DFT results

Sc0.4O0.6 glass, Al_i defect, averaged over sites; r²SCAN (remark: the same calculation in HSE06 failed its lab check; a learned potential made the glass); transition level above valence band (+3/+2): 3.76 eV; transition level above valence band (+2/+1): 3.27 eV; transition level above valence band (+3/+1): 3.52 eV